clean (111) surface of copper, HfI4 adsorbed on a full inhibitor layer of pyridine (bound by pyridine → C5H4N* + ½ H2; 4.7 per nm²), 1.48 nm² surface unit cell
functional: optB88-vdW//r2SCAN+rVV10
remark: not checked against measurements
molecular adsorption energy, E(surface + molecule) − E(surface) − E(molecule): -0.77 eV

methyl-terminated amorphous SiO2 with residual OH (2.8 Si-CH3 and 1.4 OH per nm²), a model of SiOCH, dicarbonyl(cyclopentadienyl)cobalt adsorbed, 1.45 nm² surface unit cell
functional: r2SCAN+rVV10
remark: not checked against measurements; one patch of a glass that a learned potential made; the slab may have a lower form
molecular adsorption energy, E(surface + molecule) − E(surface) − E(molecule): -0.75 eV

pristine (100) surface of TiN, MoOCl4 adsorbed on a full inhibitor layer of ethanol (bound by EtOH → C2H5O* + ½ H2; 6.7 per nm²), less one molecule per cell,, 1.78 nm² surface unit cell
functional: optB88-vdW//r2SCAN+rVV10
remark: not checked against measurements
molecular adsorption energy, E(surface + molecule) − E(surface) − E(molecule): -2.47 eV

amorphous HfO2 with 6.7 OH per nm², H2 adsorbed on a full inhibitor layer of acetylacetone (enol) (bound by Hacac + OH* → C5H7O2* + H2O; 3.3 per nm²), 1.19 nm² cell
functional: rev-vdW-DF2//r2SCAN+rVV10
remark: r2SCAN+rVV10 missed its lab check on layers' densities and losses; one patch of a glass that a learned potential made
molecular adsorption energy, E(surface + molecule) − E(surface) − E(molecule): -0.12 eV

non-crystalline Si3N4 with 4.3 surface NH2 and 4.3 surface NH per square nanometer, SiCl4 adsorbed, 1.16 nm² surface unit cell
functional: ωB97M-V//r2SCAN+rVV10
remark: not checked against measurements; includes a surface proton's move; one patch of a glass that a learned potential made; the slab has a lower form
molecular adsorption energy, E(surface + molecule) − E(surface) − E(molecule): -1.14 eV

silicon (100) surface, 2×1 dimer reconstruction, with one chlorine atom on each dimer atom, Mo(CO)6 adsorbed, 1.18 nm² surface unit cell
functional: ωB97M-V//r2SCAN+rVV10
remark: not checked against measurements
molecular adsorption energy, E(surface + molecule) − E(surface) − E(molecule): -0.36 eV

bare Mo(110), MoCl5 adsorbed on a full inhibitor layer of ethanol (bound by EtOH → C2H5O* + ½ H2; 5.9 per nm²), 1.54 nm² cell
functional: rev-vdW-DF2//r2SCAN+rVV10
remark: not checked against measurements; the adsorbed precursor is ionized, so this holds only at about one per cell
molecular adsorption energy, E(surface + molecule) − E(surface) − E(molecule): -2.12 eV

amorphous Al2O3 with 7.2 OH per nm², tricarbonyl(cycloheptatriene)molybdenum adsorbed on a full inhibitor layer of (dimethylamino)trimethylsilane (bound by SiMe3(NMe2) + H* → SiC3H9* + C2H7N; 2.7 per nm²), 1.11 nm² cell
functional: HSE06-D3(BJ)//r2SCAN+rVV10
remark: not checked against measurements; one patch of a glass that a learned potential made; the slab has a lower form
molecular adsorption energy, E(surface + molecule) − E(surface) − E(molecule): -0.87 eV